With HSE06 on r²SCAN geometries, we obtain for an In atom (bonded to 5 O; 3.37 Å from the defect) at interstitial H (charge +1; as a hydroxyl; nearest metals Zn at 2.4 Å, In at 2.6 Å, In at 2.7 Å, Ga at 2.9 Å and In at 3.4 Å) in amorphous InGaZnO4 of low density (5.53 g/cm³) (remark: such values missed their lab check, which had only other elements; a learned potential made the glass; includes a lasting rearrangement of the glass) a quadrupole coupling C_Q of ¹¹⁵In of 185 MHz.